First-principles data

## FeCo7 [P-6m2, hexagonal], Al_Co defect (site 3 of 4), x_Al = 3.57%
r²SCAN results
DOS within ~0.4 eV of EF: 0.763 states/eV per atom
electron spin polarization in an energy window around EF: -65.21 %
net spin magnetic moment per cell: 58.43 Bohr magnetons
highest spin magnetic moment among all atomic sites: 2.856 Bohr magnetons

## ScIrAl2, (001)-oriented film, around 14 Å in thickness, indices relative to the ordered structure's axes
GGA-PBEsol results
cell length a: 4.086 Å
lattice constant b: 9.482 Å
avg. NN distance rNN: 2.538 Å
thickness between the outermost atoms: 13.10 Å

## ScIrAu2 [P4/mmm, tetragonal], Ti_Sc defect, 1 out of 8
SG4 results
remark: doubtful: it includes the strain energy of another functional's geometry
energy of substitution: 1.1 eV

## Ba4BO7 [P1], middle pair
GGA-PBEsol results
calculated max. energy gap near EF: 2.052 eV
calculated HOMO-LUMO gap: 0.098 eV

## VW8Mo4(10-11) surface [R-3m, rhombohedral], 11.4 Å slab
GGA-PBEsol results
WF: 4.2 eV

## ScPd2Ag [P4/mmm, tetragonal], Li_Ag defect, 1 out of 8
GGA-PBEsol results
DOS within ~0.4 eV of EF: 0.450 states/eV per atom

## MgZn3Ga2 [Immm, orthorhombic], In_Mg defect, 1 out of 6
PET-OMat-S (machine-learned potential) results
energy of substitution: 0.8 eV

## Ga5AlP4As2 [Cm, monoclinic]
optB88-vdW results
remark: doubtful: it includes the strain energy of another functional's geometry
E_form: -0.4 eV per atom

## K2Cd3SnP4 [Cm], (010) surface, 6.4 Å film
r²SCAN results
avg. NN distance rNN: 2.672 Å
height difference between the highest and lowest nuclei in the film: 5.035 Å
min. internuclear distance: 2.469 Å

## HfIrCuAl [F-43m, cubic]
GGA-PBEsol results
atomic volume: 15 A^3/atom

## WO3 [P-421m]
r²SCAN results
cell length a: 7.565 Å
unit-cell parameter c: 3.899 Å

## MnP-type palladium monosilicide(110) surface, 4.4 Å slab
r²SCAN results
γ_surf: 1.5 J/m2

## SnGe8Si3 [P3m1, trigonal], P_Ge defect (site 1 of 8), 1 out of 32
OFR2 results
remark: doubtful: the moment doesn't fit the electron count, so bands are partly filled on this k-mesh
net spin magnetic moment per cell: 0.543 Bohr magnetons
highest spin magnetic moment among all atomic sites: 0.031 Bohr magnetons

## TaNbAl2 [P4/mmm, tetragonal], neutral Nb_Ta defect, 32-atom simulation cell
TM results
DOS within ~0.4 eV of EF: 0.489 states/eV per atom

## Mg5Zr4(110) surface [I4/mmm, tetragonal], 13.9 Å slab
LDA results
DOS within ~0.2 eV of EF: 1.313 states/eV per atom

## wolframite nickel tungstate, Gd_W defect, 1 out of 4
r²SCAN results
remark: not the ground state; doubtful
net spin magnetic moment per cell: 12 Bohr magnetons

## La2PdNiCu(001) surface [P21/m, monoclinic], 14.0 Å slab
HSEsol results
remark: doubtful: it includes the strain energy of another functional's geometry
γ_surf: 1.1 J/m2

## PdSnS4 [P2/m], sheet, 2 layers
MS-B86bl results
valence band maximum below the vacuum level: 6.3 eV

## ZrTi3W2Si4 [Amm2, orthorhombic]
PET-OMAD-S (machine-learned potential) results
VRH shear modulus G: 111.7 GPa
polycrystalline Young's modulus (Hill): 276.5 GPa
highest phonon frequency at q = 0 for the cell used in the calculation: 494.2 cm-1
energy of mixing ΔE_mix (reference states: Ti2WSi2 and Zr2WSi2, both in space group P4/mbm): 19.66 meV/atom
Poisson's ratio (Voigt–Reuss–Hill average): 0.237
longitudinal sound speed in the polycrystalline material: 6.400 km/s

## IrRhCoNi [R3m]
MACE-MPA-0 (machine-learned potential) results
bulk modulus: 261 GPa

## silica [P1, triclinic], C_O defect (site 3 of 8), 1 out of 32
MACE-MPA-0 (machine-learned potential) results
energy of substitution: 7.7 eV

## Hf2RuAu6 [C2/m, monoclinic]
r²SCAN results
DOS within ~0.2 eV of EF: 0.347 states/eV per atom

## TiV2Se6 [C2/m, monoclinic]
rVV10 results
min. optical phonon freq. at Γ (imag. as negative): 72.50 cm-1

## As2Se3 [C2/m], Pd substituting for As (6-fold site), 1 in 12
optB88-vdW results
remark: doubtful: the moment doesn't fit the electron count, so bands are partly filled on this k-mesh
net spin magnetic moment per cell: 0.574 Bohr magnetons
highest spin magnetic moment among all atomic sites: 0.166 Bohr magnetons